Compound	Symmetry	Case	Theory	Result
monoclinic MoO4Rb2	-	+3% [100] uniaxial strain, lateral dimensions fixed	GGA-PBE	calculated bandgap 4.33 eV
LaCu	Pm-3m	-	vdW-DF-C09	DOS near EF (about ±0.2 eV) 1.025 states/eV per atom; mean magnitude of the group velocity on the Fermi surface 4.827 10⁵ m/s